r2SCAN+SOC gives a neutral Sb-on-P antisite defect (site 4 of 4) in AlIn4P4Sb (Imm2) (30-atom cell, from the pure elements) (remark: doubtful: it includes the strain energy of another functional's geometry) a defect formation energy of 0.75 eV.